Simulation summary

We ran DFT-HSE06 on B3CV3 [No. 63] (remark: doubtful: it includes the strain energy of another functional's geometry) and found that its energy of formation is -0.8 eV per atom. When Co8Pt3 [No. 12] is calculated with DFT-PBEsol, the energy of formation is 0.0 eV per atom. When FeHf2PdSb2 [No. 122] is calculated with DFT-HSE06, the energy of formation is -0.6 eV per atom. When Sb5Sc4Ti [No. 139] is calculated with WC (remark: doubtful: it includes the strain energy of another functional's geometry), the energy of formation is -0.9 eV per atom. We ran DFT-PBEsol on AgCuSe2SiTe2Zn [No. 5] and found that its energy of formation is -0.2 eV per atom. When Cu2In2S4SeZn [No. 8] is calculated with DFT-PBEsol, the energy of formation is -0.5 eV per atom. We ran DFT-PBEsol on La4O4SSe3 [No. 8] and found that its energy of formation is -2.7 eV per atom. We ran TM on Ba4Hf2S12TiZr [No. 107] and found that its energy of formation is -1.9 eV per atom. When Ge2InMgPd8Pt2 [No. 139] is calculated with DFT-r2SCAN, the energy of formation is -0.5 eV per atom. When Al4Ga4Mg5 [No. 87] is calculated with BEEF-vdW (remark: doubtful: it includes the strain energy of another functional's geometry), the energy of formation is -0.1 eV per atom. We ran PET-OMat-S (machine-learned potential) on Fe4Pd5 [No. 139] and found that its energy of formation is -0.1 eV per atom. We ran vdW-DF3-opt2 on AsHfPZr [No. 164] (remark: doubtful: it includes the strain energy of another functional's geometry) and found that its energy of formation is -1.3 eV per atom. When Ti2Mo3 [C2/m] is calculated with WC (remark: doubtful: it includes the strain energy of another functional's geometry), the energy of formation is -0.1 eV per atom. When CoGe4Mo4Ni3 [No. 6] is calculated with DFT-PBEsol, the energy of formation is -0.2 eV per atom. We ran DFT-HSE06 on AuSSe2SrY [No. 6] and found that its energy of formation is -1.7 eV per atom. When Al3Ir2PdZr3 [No. 189] is calculated with vdW-DF (remark: doubtful: it includes the strain energy of another functional's geometry), the energy of formation is -0.9 eV per atom.